With PBEsol on HSE06 geometries, we obtain for the B-vacancy pair (BC–VC) in beta-carborundum (3C polytype, charge 0, spin 1/2, about Cs symmetry, nucleus: C with 4 Si at 1.86 to 1.90 Å, 4.83 Å from the atom with the most spin, mean of 2 alike) (remark: not a gapped ground state in this method) an isotropic ¹³C hyperfine coupling constant of 13.5 MHz, a dipolar ¹³C hyperfine coupling constant T (A∥ = a_iso + 2T) of 1.75 MHz and a spin density integrated over the atom's Voronoi cell of 0.019 electrons.

With r2SCAN on HSE06 geometries, we obtain for substitutional Se (SeC) in diamond (carbon) (charge +1, spin 1/2, about Cs symmetry, nucleus: C with 4 C at 1.52 to 1.56 Å, 2.46 Å from the atom with the most spin) (remark: in a test radical the isotropic part was over 25% off the all-electron value) an isotropic ¹³C hyperfine coupling constant of 43.6 MHz and a dipolar ¹³C hyperfine coupling constant T (A∥ = a_iso + 2T) of 0.62 MHz.